cubic ordered Mg$_{1.25}$Cd$_{0.75}$C (P-43m, #215); r2SCAN; CBM effective mass 0.06 m_0
rhombohedral Sc$_{2}$In$_{2}$GaN$_{5}$ (R-3m, #166); HLE17; CBM effective mass 0.22 m_0
Al2PtPd (P4/mmm); HSEsol; DOS within ~0.2 eV of E$_{F}$ 0.262 states/eV per atom; mean Fermi velocity ⟨v$_{F}$⟩ 11.99 10⁵ m/s
tetragonal CdCu$_{4}$ (I4/m, #87); PBEsol (remark: without LO-TO splitting); highest phonon wavenumber at q = 0 (without LO–TO splitting) 208 1/cm
monoclinic K$_{2}$GaBiO$_{4}$ (P2/m, #10); r2SCAN+rVV10; harmonic mean of the directional hole effective masses 1.013 m_0
trigonal Ba$_{2}$SeH$_{2}$ (P-3m1, #164), at 4 GPa; r2SCAN; volume 24.8 Å^3/atom
rhombohedral ordered ZnSe$_{0.5}$Te$_{0.5}$ (R-3m, #166); r2SCAN; volume 21.1 Å^3/atom
monoclinic Cd$_{2}$Zn$_{4}$S$_{2}$TeSe$_{3}$ (C2, #5); LDA; CBM effective mass 0.08 m_0
monoclinic Li$_{2}$Ga$_{2}$SSe$_{3}$ (C2, #5); HSE06; volume 22.5 Å^3/atom
triclinic MgIn$_{2}$Se$_{3}$S (P1, #1); PBEsol; bulk modulus B 29 GPa
monoclinic CdHgZn$_{2}$S$_{4}$ (Cm, #8), at 6 GPa; HSE06; calculated bandgap energy 2.21 eV
monoclinic Zn$_{2}$CdHgS$_{3}$Se (Pm, #6); PET-OMAD-S (machine-learned potential); volume 22.7 Å^3/atom
Ni4ZnSb (C2/m); r2SCAN; volume 12.4 Å^3/atom
cubic tungsten dioxide (Fm-3m, #225); MS-B86bl; DOS within ~0.2 eV of E$_{F}$ 1.516 states/eV per atom; mean Fermi velocity ⟨v$_{F}$⟩ 1.985 10⁵ m/s
trigonal HfW$_{3}$C$_{2}$As$_{2}$ (P3m1, #156); r2SCAN+rVV10 (remark: doubtful: it includes the strain energy of another functional's geometry); E$_{form}$ -0.19 eV/atom
monoclinic RbTaSCl$_{4}$ (C2, #5), +1% biaxial strain in the (010) plane; TASK; calculated bandgap energy 3.29 eV
tetragonal Cs$_{2}$MnCl$_{4}$Br$_{2}$ (I4/mmm, #139); HSE06; highest spin magnetic moment among all atomic sites 3.340 μB
tetragonal YScIn$_{2}$N$_{4}$ (P4mm, #99), -1% biaxial strain in the (001) plane; vdW-DF3-opt1; volume 12.6 Å^3/atom
monoclinic BiInS$_{3}$ (P2$_{1}$/m, #11); PBEsol; lowest ω$_{opt}$(Γ) (< 0 if imaginary) 39.59 1/cm
tetragonal LaRu$_{2}$Si$_{2}$B (P4/mmm, #123), on the lattice of LaRu2Al2B; HSE06; calculated bandgap energy 0.00 eV
orthorhombic K$_{2}$TaNbO$_{6}$ (Imm2, #44), +2% biaxial strain in the (010) plane; r2SCAN; lattice constant a 5.789 Å; b-axis lattice constant 7.881 Å; unit cell dimension c 5.802 Å; crystallographic density D$_{x}$ 5.621 g/cm3; average nearest-neighbor distance ⟨d$_{NN}$⟩ 2.075 Å; minimum distance from O to its nearest neighbors 1.880 Å
Ru5RhAl6 (P4/mmm); PET-OMat-S (machine-learned potential); E$_{form}$ -0.71 eV/atom
tetragonal In$_{5}$P$_{2}$As$_{2}$Sb (I-4m2, #119); PBEsol (remark: without LO-TO splitting); highest phonon wavenumber at q = 0 (without LO–TO splitting) 299 1/cm
Hf4AuSiC2 (P-6m2); LDA; calculated bandgap energy 0.00 eV